Formula  Space group  Theory  Formation energy per atom [eV/atom]
Cu$_{2}$B$_{2}$S$_{2}$TeSe  C2  DFT (PBEsol)  -0.16